Compound  Symmetry  Case  Functional  Remark  Result  experiment
RuIrCo$_3$  -  thin film exposing the (010) face, about 7 Å thick (on the ordered crystal's own axes), with Ni for the outermost Co  PBEsol  -  workfunction 5.14 eV  -
trigonal HfZr$_2$C$_3$ (10-10) surface  P-3m1, No. 164  14.2 Å film  r2SCAN+rVV10+SOC  -  density of states within about 0.2 eV of the Fermi energy 0.337 states/eV per atom  -
CsCl-type PdIn  -  Ti-for-In substitution, 25% Ti  PBEsol  -  lattice parameter a 3.220 angstrom; mean distance between the dopant and its 8 nearest neighbours 2.789 angstrom; relative variation of the volume per atom -2.398 %  -
tetragonal W$_4$Ir$_5$Zn (1 0 1) surface  P4/mmm, No. 123  11.0 Å film  BEEF-vdW  doubtful: it includes the strain energy of another functional's geometry  surface energy γ 3.16 J/m2  -
hexagonal GdAgSi (10-10) surface  P-62m, No. 189  18.1 Å film  r2SCAN  -  density of states within about 0.2 eV of the Fermi energy 0.222 states/eV per atom; degree of spin polarisation around E$_F$ 38.28 %; maximum site-projected spin moment 7.115 μB  -
cubic Cr$_6$GaGe  Pm-3, No. 200  -  PBEsol  -  density of states within about 0.4 eV of the Fermi energy 0.708 states/eV per atom  -
SrZn2  -  (10-11) film, about 14 Å thick, with Ca for the outermost Sr  r2SCAN  -  density of states within about 0.2 eV of the Fermi energy 0.683 states/eV per atom  -
YTaAl  P4/nmm  neutral Ta-on-Al antisite, 24-atom cell  r2SCAN  -  density of states within about 0.4 eV of the Fermi energy 0.851 states/eV per atom  -
A-type Gd$_2$O$_3$ (11-20) surface  -  3.7 Å film  rigid-ion Morse (force field)  -  surface energy γ 1.10 J/m2  -
tetragonal YZrCo$_2$  P4/mmm, No. 123  -  r2SCAN  doubtful  average v$_F$ 5.378 10⁵ m/s  -
tetragonal FeCo$_2$Ni$_2$  I4mm, No. 107  -  r2SCAN  -  lattice parameter a 2.476 angstrom; cell parameter along the c axis 17.72 angstrom  -
monoclinic Au$_3$InGaSn  P2$_1$/m, No. 11  neutral Sn-on-Ga antisite, 24-atom cell, from the pure elements  PBEsol  -  E$_f$ 0.27 eV  -
orthorhombic SnGeO$_4$  Cmmm, No. 65  -  r2SCAN0  -  computed largest gap near E$_F$ 4.214 eV; computed HOMO-LUMO energy gap ΔE$_{HL}$ 4.214 eV  -
tetragonal Ba$_2$Ag$_4$InSn$_3$  P-4m2, No. 115  neutral Ag vacancy (site 2 of 3), 30-atom cell, from the pure elements  optB88-vdW  doubtful: it includes the strain energy of another functional's geometry  E$_f$ 0.63 eV  -
tetragonal PdAuAgCu (1 1 0) surface  P4mm, No. 99  8.1 Å film  PET-MAD-S 1.6 (machine-learned potential)  -  surface energy γ 1.32 J/m2  -
hexagonal Zr$_4$GaPN$_2$ (11-20) surface  P-6m2, No. 187  8.3 Å film  r2SCAN  -  surface energy γ 1.88 J/m2  -
orthorhombic PbSn$_2$Te$_3$  Immm, No. 71  neutral Pb-on-Sn antisite, 30-atom cell, from the pure elements  PBEsol  doubtful  E$_f$ -0.18 eV  -
monoclinic Ba$_2$SrAu$_2$Zn$_2$As$_4$  C2/m, No. 12  -  PET-MAD-S 1.6+D3(BJ) (machine-learned potential)  -  mean atomic volume 25.0 Å³/atom  -
Ba2In  Pnma  (100) surface, 15.7 Å film  vdW-DF-cx  -  density of states within about 0.2 eV of the Fermi energy 1.269 states/eV per atom  -
monoclinic MgBe$_2$S$_3$ (0 1 0) surface  Cc, No. 9  10.9 Å film  r2SCAN  -  E$_{vac}$ − E$_{VBM}$ 6.36 eV  -
monoclinic Hf$_4$Nb$_2$Al$_3$C$_3$  C2/c, No. 15  neutral H interstitial defect, 24-atom cell  LAK  -  density of states within about 0.4 eV of the Fermi energy 0.280 states/eV per atom  -
4Hb-TaSe$_2$  -  S-for-Se substitution (site 2 of 2), 1 in 32  r2SCAN+D3(BJ)  doubtful: the cells may differ in a second way, such as a distortion that only some of them made, so their differences needn't come from the stated change  substitution energy E$_{sub}$ -0.70 eV  -
cubic Ti$_2$Ni  Fd-3m, No. 227  -  r2SCAN+rVV10  -  ΔE$_f$ -0.29 eV/atom  formation enthalpy -20 kcal/mol (298 K)
monoclinic Sn$_3$Ge$_3$Si$_4$  Cm, No. 8  neutral Ge interstitial, 30-atom cell  PBEsol  -  density of states within about 0.4 eV of the Fermi energy 0.202 states/eV per atom  -